[SevenNet-l3i5+D3(BJ) (machine-learned potential)] HfZrTi2O8 in P-1, #2: excess enthalpy over a mechanical mixture of C2/m HfTi3O8 and C2/m HfZr3O8 = 7.465 meV atom⁻¹
[AM05] HfZr2TiO8 in P-1, #2: excess enthalpy over a mechanical mixture of C2/m HfTi3O8 and C2/m HfZr3O8 = 12.68 meV atom⁻¹